Mg2PtSn [P4/mmm], (110) surface, 6.6 Å film | MACE-MPA-0 (machine-learned potential) | surface energy 0.77 J/m2
Pt2Zn4AlSi [P-6m2], (11-20) face, slab thickness = 4.2 Å | PBEsol | surface energy 1.37 J/m2
Ti3Cu4Si2 [P-62m], (10-10) face, slab thickness = 5.2 Å | PBEsol | surface energy 2.53 J/m2
VNbO4 [P2/c], (0 0 1) face, slab thickness = 5.0 Å | PBEsol | surface energy 1.11 J/m2
NbMoRuC [P-6m2], (11-20) face, slab thickness = 6.0 Å | r2SCAN | surface energy 2.71 J/m2
Ir2Cu3Al3 [P3m1], (11-20) face, slab thickness = 6.2 Å | SevenNet-0 (machine-learned potential) | surface energy 1.36 J/m2
U2Fe2Sn [P4/mbm], (1 0 0) face, slab thickness = 10.8 Å | HSE06 (remark: doubtful: it includes the strain energy of another functional's geometry) | surface energy 1.73 J/m2
RbBiF6 (rubidium hexafluorobismuthate) [R-3], (11-20) face, slab thickness = 3.9 Å | SevenNet-l3i5 (machine-learned potential) | surface energy 0.07 J/m2
La3Cu [P4/mmm], (1 1 0) face, slab thickness = 5.1 Å | r2SCAN | surface energy 0.70 J/m2
Nb4O5 [P42/nmc], (0 0 1) face, slab thickness = 4.8 Å | PBEsol | surface energy 2.20 J/m2
WPtNi [I4mm], (100) surface, 6.8 Å film | r2SCAN | surface energy 2.77 J/m2
AlB2-type tantalum diboride, (10-11) face, slab thickness = 8.3 Å | r2SCAN | surface energy 1.58 J/m2
SrMg2Rh [R3m], (11-20) face, slab thickness = 9.2 Å | PBEsol | surface energy 0.80 J/m2
Y2MnAsO8 [I-4m2], (1 0 0) face, slab thickness = 10.6 Å | PET-OMat-S (machine-learned potential) | surface energy 0.48 J/m2
Ti2Sn [Pnma], (0 0 1) face, slab thickness = 8.6 Å | PET-OMat-S (machine-learned potential) | surface energy 1.65 J/m2
BaAgBi [P-6m2], (11-20) surface, 12.2 Å film | HSE06 (remark: doubtful: it includes the strain energy of another functional's geometry) | surface energy 0.61 J/m2